DFT results

Crystal  Case  Functional  Si-C distance at the transition state (a bond that the reaction forms) [Å]  Cl-H distance at the transition state (a bond that the reaction forms) [Å]  Si-Cl distance at the transition state (a bond that the reaction breaks) [Å]  C-H distance at the transition state (a bond that the reaction breaks) [Å]  Lower bound on the transition state's imaginary frequency [cm-1]
hydrogen-terminated 4H-SiC(000-1) surface  reaction SiH2Cl2(g) + H* → SiH2Cl* + HCl(g) (exchange with a surface group; the two bonds swap partners) at a surface C atom, lateral cell size 0.98 nm²  r²SCAN+rVV10  1.98  1.74  2.86  1.39  908